Task: estimate the r2SCAN meta-GGA result for In₂AlGaS₆ [R3, No. 146] (remark: doubtful: it includes the strain energy of another functional's geometry).
Answer: energy of formation -0.8 eV/atom

Q: What does DFT (PBEsol) give for TaNb3N4 [C2] (C2 order with 38% unlike pairs)?
A: The energy of formation is -1.4 eV/atom.

Q: What does DFT-LDA give for Zn2GaAl3O8 [Cm]?
A: The energy of formation is -2.7 eV/atom.

Q: What does DFT (PBEsol) give for ZrWSe₂Te₂ [P2/m, No. 10]?
A: The energy of formation is -0.6 eV/atom.

Task: estimate the DFT (PBEsol) result for Ba₃ZrTi₂S₉ [P4mm, No. 99].
Answer: energy of formation -1.7 eV/atom

Q: What does PBE+D3(BJ) give for AlB₇Sb₈ [P6̄m2, No. 187]?
A: The energy of formation is 0.9 eV/atom.

Task: estimate the MACE-MPA-0 (machine-learned potential) result for KCeTiO₄ [P4/nmm, No. 129].
Answer: energy of formation -3.1 eV/atom

Q: What does SevenNet-l3i5 (machine-learned potential) give for Mo₄TiN₅ [R3̄m, No. 166]?
A: The energy of formation is -0.5 eV/atom.

Q: What does DFT (PBE) give for YSbSe₃ [Immm, No. 71]?
A: The energy of formation is -0.8 eV/atom.

Task: estimate the DFT-LDA result for As₂IrCoO₆ [P4mm, No. 99] (remark: doubtful: it includes the strain energy of another functional's geometry).
Answer: energy of formation -0.9 eV/atom

Task: estimate the SevenNet-l3i5 (machine-learned potential) result for Mn₃Co₂Ni [P4/mmm, No. 123].
Answer: energy of formation 0.0 eV/atom

Q: What does rev-vdW-DF2 give for WMo₃Se₈ [Imm2, No. 44]?
A: The energy of formation is -0.6 eV/atom.

Task: estimate the PET-OMat-S (machine-learned potential) result for Mg2Zn3S4Se [R3m].
Answer: energy of formation -1.0 eV/atom

Q: What does rev-vdW-DF2 give for SnGe₂SeTe₂ [P3m1, No. 156]?
A: The energy of formation is -0.2 eV/atom.

Task: estimate the DFT (PBEsol) result for TiTaAl₂ [Pmmm, No. 47].
Answer: energy of formation -0.3 eV/atom

Task: estimate the DFT (PBEsol) result for ScNbO₄ (scandium niobate) [P4̄m2, No. 115].
Answer: energy of formation -3.0 eV/atom